Simulation summary

## rhombohedral La8Bi3Te4Se in R-3m, substitutional Sb on the Bi site (Sb_{Bi}), on 1 of 6 sublattice sites
DFT-PBEsol results
D(E) averaged from about 0.4 eV below to about 0.4 eV above EF: 0.552 states/eV per atom

## tetragonal HfZrCu2Sn4 in P4mm, substitutional Sc on the Zr site (Sc_{Zr}), on 1 of 4 sublattice sites
r²SCAN+SOC results
D(E) averaged from about 0.4 eV below to about 0.4 eV above EF: 0.402 states/eV per atom